{"compound": "Al3PAsSb", "space_group": "C222", "method": "CAM-B3LYP", "calculated E_gap [eV]": 4.14}